Calculated properties

compound & symmetry & case & theory & remark & result \\
\hline
Al₂Y₃ & P4₂/mnm, tetragonal & uniaxially strained by +2.4% along [001] & DFT-PBEsol & - & density of electronic states g(E) within roughly 0.4 eV on either side of the Fermi level 1.193 states/eV per atom \\
Mo₂WNbS₈ & Pmm2, orthorhombic & uniaxially strained by -1% along [100] & GFN1-xTB (tight binding) & - & density of electronic states g(E) within roughly 0.4 eV on either side of the Fermi level 0.290 states/eV per atom; energy difference ΔE with respect to the unstrained lattice 0.679 meV per atom; uniaxial stress σ (positive in tension) -1.432 GPa \\
Ni₄GeSi₃ & P2₁, monoclinic & (001) plane strained biaxially by -4.5%, remaining dimensions unchanged & SCAN & - & density of electronic states g(E) within roughly 0.4 eV on either side of the Fermi level 0.228 states/eV per atom \\
Ti₂NbHfO₈ & Cmmm, orthorhombic & - & DFT-PBE & doubtful & density of electronic states g(E) within roughly 0.4 eV on either side of the Fermi level 0.337 states/eV per atom; spin polarisation of the electronic states near the Fermi level 46.44 % \\
MnFeNi2 & Imm2 & -1% biaxial strain in the (100) plane & DFT-PBEsol & - & density of electronic states g(E) within roughly 0.4 eV on either side of the Fermi level 1.357 states/eV per atom; largest atomic spin magnetic moment 2.191 μ_B; energy difference ΔE with respect to the unstrained lattice 1.802 meV per atom; average in-plane normal stress (+ tensile, − compressive) -2.771 GPa \\
W2C & Pbcn & +0.8% uniaxial strain along [001] & DFT-PBE & - & density of electronic states g(E) within roughly 0.4 eV on either side of the Fermi level 0.475 states/eV per atom \\
VW4Ge3Si7 & Cm & - & DFT-PBEsol & - & density of electronic states g(E) within roughly 0.4 eV on either side of the Fermi level 0.253 states/eV per atom \\
PbGe5 & C2/m & +3% uniaxial strain along [100] & DFT-PBEsol & - & density of electronic states g(E) within roughly 0.4 eV on either side of the Fermi level 0.220 states/eV per atom; uniaxial stress σ (positive in tension) 2.211 GPa \\
Mo₂WTaS₈ & Pmm2, orthorhombic & uniaxially strained by +0.8% along [001] & DFT (LDA) & - & density of electronic states g(E) within roughly 0.4 eV on either side of the Fermi level 0.221 states/eV per atom \\
Bi₂Cd₂O₇ & Fd-3m, cubic & - & DFT-PBEsol & - & density of electronic states g(E) within roughly 0.4 eV on either side of the Fermi level 0.106 states/eV per atom \\
Al₃CuNiCo & Cmcm, orthorhombic & external pressure of 3 GPa & DFT-PBEsol & - & density of electronic states g(E) within roughly 0.4 eV on either side of the Fermi level 0.478 states/eV per atom \\
HfNbO4 & P21 & - & TPSS & doubtful & density of electronic states g(E) within roughly 0.4 eV on either side of the Fermi level 0.400 states/eV per atom \\
CoIr₇Ti₄ & C2/m, monoclinic & external pressure of 5 GPa & DFT-PBE & - & density of electronic states g(E) within roughly 0.4 eV on either side of the Fermi level 1.201 states/eV per atom \\
InCu3O2 & Pmma & at 4 GPa & DFT-r2SCAN & - & density of electronic states g(E) within roughly 0.4 eV on either side of the Fermi level 0.129 states/eV per atom \\
AlBP2 & P-6m2 & - & PBE+D3(BJ) & - & density of electronic states g(E) within roughly 0.4 eV on either side of the Fermi level 0.290 states/eV per atom \\
NbWCN & Cm & - & DFT (LDA) & - & density of electronic states g(E) within roughly 0.4 eV on either side of the Fermi level 0.141 states/eV per atom \\